Simulation summary

1. Al2Ga3InP6 in R3, neutral antisite gallium on the phosphorus sublattice (site 3 of 4), 24-atom cell: PBEsol (remark: doubtful) total magnetization of the cell 0.144 μ_B, largest single-site spin moment (m_max) 0.021 μ_B
2. Al8P7As in R3m, neutral Al vacancy (site 5 of 8), 48-atom cell: r²SCAN+D3(BJ) (remark: doubtful) total magnetization of the cell 2.971 μ_B